DFT results

TASK gives a sheet of Li2PdBr6 (P-31m) (4 layers) an E_vac − E_CBM of 5.89 eV.

r2SCAN+D3(BJ) predicts that InSiTe₃ (P-31m) has a me* of 0.28 m0.

DFT-PBEsol gives a (001)-oriented film of RbAgS₃ (thickness ≈ 10 Å, indices referred to the ordered cell) an E_vac − E_CBM of 3.26 eV.

DFT-PBEsol predicts that MnCoSn₄(100) surface (I422) (9.6 Å thick layer) has an average nearest-neighbor distance of 2.612 Å, a separation of the film's two opposite outermost atomic planes of 8.699 Å and a shortest interatomic distance d_min of 2.568 Å.

DFT-r2SCAN predicts that HfIn₂ (Cmmm) has a cell parameter a of 4.309 Å, a lattice constant b of 13.54 Å, a unit cell dimension c of 4.471 Å, a crystallographic density Dx of 10.39 g/cc, an average nearest-neighbor distance of 3.012 Å and a shortest interatomic distance d_min of 2.953 Å.

HSE12 gives Nb₃WMo₂ (Cmmm) a DOS within ~0.4 eV of EF of 0.569 states/eV per atom.

BLYP gives Pt₂Zn₄AlSi(11-20) surface (P-6m2) (8.4 Å thick layer) a calculated band gap of 0.00 eV.

PBEsol+SOC gives the (0001) surface of Ni2Se3 (R-3c) (5.2 Å film) a magnetization M of 0.23 Bohr magnetons per atom.

HSEsol gives AcHO₂(010) surface (P2₁/m) (12.2 Å thick layer) a calculated band gap of 3.76 eV.

DFT-r2SCAN gives a neutral Hg-on-Cd antisite in CdHgSSe (Pmn21) (32-atom cell, from the pure elements) a formation energy of 1.08 eV.

DFT-PBEsol gives SrCaSi2N2 (P21/m) an average nearest-neighbor distance for silicon atoms of 1.712 Å.

DFT-HSE06 predicts that Sc₂ZrPd₃(110) surface (P4/mmm) (4.6 Å thick layer) has a DOS within ~0.2 eV of EF of 0.684 states/eV per atom.

DFT-r2SCAN gives KNOF₂ (Pnma) a cell parameter a of 6.901 Å, a lattice constant b of 6.244 Å, a unit cell dimension c of 7.194 Å, a crystallographic density Dx of 2.295 g/cc, an average nearest-neighbor distance of 1.750 Å and a shortest interatomic distance d_min of 1.129 Å.

DFT-r2SCAN predicts that a neutral Ge vacancy (site 8 of 13) in SnGe13 (Cm) (42-atom cell, Ge-rich) (remark: doubtful) has a formation energy of 2.75 eV.

BEEF-vdW gives the (010) surface of Ba4TeI4 (C2/m) (9.7 Å film) a DOS within ~0.2 eV of EF of 0.760 states/eV per atom.

DFT-HSE06 gives Rb₄IrO₄(010) surface (C2/m) (9.7 Å thick layer) (remark: doubtful: two programs disagree under PBEsol) a magnetization M of 0.33 Bohr magnetons per atom.

DFT-PBEsol gives Li6Nb2PO6 (P1) (far pair) (remark: doubtful: the reference from which the result counts may be unsound) a pair association energy (negative favors association) of -0.018 eV.

DFT-HSE06 predicts that a substitutional Hf impurity at the In site (site 1 of 4) in In₂GaAs₂Sb (Pm) (Hf doping level: 25%) has a calculated largest eigenvalue gap in the neighborhood of the Fermi level of 0.517 eV and a calculated E_LUMO − E_HOMO of 0.000 eV.

MS-B86bl gives CaPd₂InGa(100) surface (P4/nmm) (4.3 Å thick layer) (remark: doubtful) a vacuum work function of 3.68 eV.

DFT-PBEsol gives NbRh₂Al₃ (P4/mmm) a formation enthalpy of -0.82 eV per atom.

DFT-r2SCAN predicts that CrAlF6 (P-31c) has a largest local magnetic moment (spin contribution) of 2.561 μB.

MS-PBEl gives the (110) surface of CsCl-type NpAs (Pm-3m) (12.1 Å film) a DOS within ~0.2 eV of EF of 2.586 states/eV per atom, a spin polarization around the Fermi energy of 94.01 % and a largest local magnetic moment (spin contribution) of 3.971 μB.

CAM-B3LYP predicts that a neutral I-on-Ge antisite in KGeO6I (P312) (54-atom cell) has a calculated largest eigenvalue gap in the neighborhood of the Fermi level of 2.833 eV, a calculated E_LUMO − E_HOMO of 1.674 eV and a largest local magnetic moment (spin contribution) of 0.269 μB.

DFT-PBEsol predicts that a neutral O-site vacancy (site 2 of 3) in La₂ScFeO₆ (P-1) (30-atom simulation cell) (remark: not the ground state) has a cell spin magnetic moment of 13 μB and a largest local magnetic moment (spin contribution) of 3.692 μB.